First-principles data

* Sr2Pt2Ga in C2/m: PBEsol DOS near E_F (about ±0.4 eV) 0.462 states/eV per atom, highest zone-center phonon frequency of the computed cell 209.2 cm⁻¹
* V₆Mo₃MnCr₂ in Cmmm, #65: WC DOS near E_F (about ±0.4 eV) 0.790 states/eV per atom
* Hf₄NbMo in Cmmm, #65: PBEsol DOS near E_F (about ±0.4 eV) 1.159 states/eV per atom, VRH shear modulus G 50.29 GPa, E_VRH 133.9 GPa, highest zone-center phonon frequency of the computed cell 202.8 cm⁻¹, mixing enthalpy with respect to Cmmm Hf₅Mo and Cmmm Nb₅Mo 69.72 meV per atom, VRH Poisson's ratio 0.331
* Nb₂TiSnS₈ in P-1, #2, +1.5% uniaxial strain parallel to [001]: r2SCAN DOS near E_F (about ±0.4 eV) 0.418 states/eV per atom
* W₂ZnS₄ in Fd-3m, #227: r2SCAN DOS near E_F (about ±0.4 eV) 0.564 states/eV per atom
* Pd2AlGa in P4/mmm: MS-PBEl DOS near E_F (about ±0.4 eV) 0.318 states/eV per atom
* V₄WAl in P4/mmm, #123: optB86b-vdW DOS near E_F (about ±0.4 eV) 0.989 states/eV per atom
* Ni₅AuSn₆ in R-3, #148, ε_biax = -1.5% in the (0001) plane: r2SCAN DOS near E_F (about ±0.4 eV) 0.453 states/eV per atom, strain energy 4.674 meV per atom, ⟨σ_∥⟩ (tension positive) -2.796 GPa
* MnB₂ in P6₃/mmc, #194: PBEsol DOS near E_F (about ±0.4 eV) 0.537 states/eV per atom, DOS spin polarization near E_F 30.01 %, maximum site-projected spin moment 0.594 μ_B; vs measured: MnB2 (P6/mmm): ordered moment = 2.6 μB (for Mn, 77 K)
* La2Y2O in P4/mmm: BEEF-vdW DOS near E_F (about ±0.4 eV) 1.080 states/eV per atom, highest zone-center phonon frequency of the computed cell 338.6 cm⁻¹
* Sn₂Pb₃Si₃ in Amm2, #38: rVV10 DOS near E_F (about ±0.4 eV) 0.278 states/eV per atom
* SrIr2Ge2 in Fmmm: PBEsol DOS near E_F (about ±0.4 eV) 0.291 states/eV per atom, highest zone-center phonon frequency of the computed cell 251.8 cm⁻¹
* Ti₃Nb₃Al₂C₄ in P-3m1, #164: optB88-vdW DOS near E_F (about ±0.4 eV) 0.326 states/eV per atom
* K₂PbBi₂ in Ibam, #72: PBEsol DOS near E_F (about ±0.4 eV) 0.563 states/eV per atom, highest zone-center phonon frequency of the computed cell 129.3 cm⁻¹
* RuNiP in F-43m: LDA DOS near E_F (about ±0.4 eV) 0.513 states/eV per atom
* Ni₁₀SnSb in C2/m, #12: PBEsol DOS near E_F (about ±0.4 eV) 1.381 states/eV per atom, VRH shear modulus G 74.64 GPa, E_VRH 199.6 GPa, highest zone-center phonon frequency of the computed cell 288.3 cm⁻¹, mixing enthalpy with respect to Cmmm Ni₅Sb and Cmmm Ni₅Sn -0.459 meV per atom, VRH Poisson's ratio 0.337